Calculated properties

Q: What does rev-vdW-DF2//r2SCAN+rVV10 give for the reaction [CHO2]* + Mo(CO)6 → [CHO2]Mo(CO)5* + CO at a full inhibitor layer of HCOOH (bound by HCOOH + OH* → CHO2* + H2O; 4.1 per nm²), less one molecule per cell, on amorphous SiO2 with 4.1 OH per nm² (1.45 nm² cell) (remark: not checked against measurements; one patch of a glass that a learned potential made; the slab has a lower form)?
A: The energy of the adsorbed products relative to the separated reactants is 0.30 eV and the ΔE, separated reactants → separated products is 0.44 eV.

Task: estimate the transition-state theory on rev-vdW-DF2//r2SCAN+rVV10 result for the reaction HfCp(NMe2)3 → Hf(C5H5)(NMe2)2* + NMe2* (HfCp(NMe2)3 = (cyclopentadienyl)tris(dimethylamido)hafnium) at a full inhibitor layer of CF3COOH (bound by CF3COOH → C2O2F3* + ½ H2; 6.1 per nm²) on bare Cu(111) surface (1.48 nm² cell, gas at 10 Pa) (remark: not checked against measurements; a lower path may exist; from a constrained structure, not a true saddle; the adsorbed precursor is ionized, so this holds only at about one per cell; the final products' energy is unknown; the inhibitors move aside, over an unknown barrier; with estimated vibrations).
Answer: log10(net TOF / s⁻¹) at 150 °C, without competing reactions -70.4, log10(net TOF / s⁻¹) at 250 °C, without competing reactions -58.0 and log10(net TOF / s⁻¹) at 350 °C, without competing reactions -49.6

Task: estimate the rev-vdW-DF2 result for an adlayer of CH3C on Al-terminated γ-TiAl(110) (1.37 nm² cell).
Answer: Φ(θ = 5.8 nm⁻²) 3.53 eV, average QTAIM (Bader) charge per adsorbate at 5.8 nm⁻² -1.75 e, Φ(θ = 7.3 nm⁻²) 3.43 eV and average QTAIM (Bader) charge per adsorbate at 7.3 nm⁻² -1.72 e

Task: estimate the PBE0-D3(BJ)/SMD//B3LYP-D4 with no outer waters result for the aqueous conversion of [Bi(C4H4O6)(H2O)5]⁺ (distorted pentagonal bipyramidal, singlet, ligand bound by 1 alcohol O and 1 carboxyl O, protonated at alcohol O and carboxyl O) to [Bi(C4H4O6)(H2O)4]⁺ (octahedral, singlet, ligand bound by 1 alcohol O and 1 carboxyl O, protonated at alcohol O and carboxyl O) (balanced by liquid water; ligand, in any protonation state: L-tartrate) (remark: not checked against measurements).
Answer: standard free energy change ΔG° at 25 °C -3.4 kJ mol⁻¹

Task: estimate the ωB97M-V/SMD//B3LYP-D4 with 12 explicit outer waters result for the protolytic equilibrium [NbO(OH)3(H2O)2] ⇌ [NbO(OH)4(H2O)]⁻ + H⁺ in aqueous medium (remark: this method missed its lab check; the method's mean absolute error on like measurements is 1.6 log units).
Answer: −log₁₀ Ka (T = 25 °C) 5.7 and standard Gibbs free energy of reaction at 25 °C 32.8 kJ mol⁻¹

Q: What does r2SCAN ΔSCF give for an O–N defect pair (O_i–N_Si) in diamond cubic Si (charge +1, atom: Si with 1 O at 1.61 Å, 1 N at 1.93 Å and 2 Si at 2.40 Å, 1.6 Å from the defect) (remark: such values missed their lab check; one k-point can split like atoms by about 0.3 eV; the frozen core may make Si's shifts 10 to 20% too large)?
A: The Si 2p core-level shift (CLS) referenced to the ideal bulk crystal is 2.06 eV, the Si 2p initial-state CLS vs. defect-free bulk is 1.68 eV and the final-state contribution to the Si 2p core-level shift relative to the perfect crystal is 0.38 eV.

Task: estimate the harmonic transition-state theory on r2SCAN+rVV10//rev-vdW-DF2 result for the reaction RhO(EtCp)* → Rh(EtCp)* + O* on Rh(111) (remark: the same calculation in rev-vdW-DF2 missed its lab check on barriers; the slab's lower magnetic state isn't used).
Answer: log10 k_fwd (s⁻¹) at 200 °C 11.7, log10 k_fwd (s⁻¹) at 300 °C 11.9, log10 k_fwd (s⁻¹) at 400 °C 12.1 and log10 of the site-normalized backward rate constant in s⁻¹ at unit coverages, 300 °C 9.2

Q: What does r2SCAN meta-GGA give for an O atom (bonded to 1 In, 2 Ga and 1 Zn; 2.84 Å from the defect) at an O vacancy holding two H (charge +2; as one H on metal and a hydroxyl; the missing O was bonded to 2 In and 2 Ga; nearest metals Ga at 1.8 Å, Ga at 2.2 Å, In at 2.4 Å, In at 2.5 Å and Zn at 3.5 Å) in amorphous In-Ga-Zn oxide (In:Ga:Zn = 4:2:3) (remark: not checked against measurements; a learned potential made the glass; without the cell's charged background, about 0.2 eV higher per unit of positive charge; with the core hole its sign may differ)?
A: The initial-state oxygen 1s core-electron binding energy minus its mean value in the film without defects is 0.47 eV and the defect-induced initial-state shift in the O 1s binding energy of the same atom is 0.04 eV.